DFT results

TiNiGePb in Pmn21 by optB88-vdW => volume 18.9 Å³ per atom
D019 YAl3 in P63/mmc, -3.6% biaxial strain in the (0001) plane by PET-OMAD-S (machine-learned potential) => volume 18.3 Å³ per atom
CuInC2O6 in R-3, at 3 GPa by DFT-r2SCAN => volume 10.1 Å³ per atom
ilmenite-type ZnSnO3 in R-3 by DFT-PBEsol => volume 11.4 Å³ per atom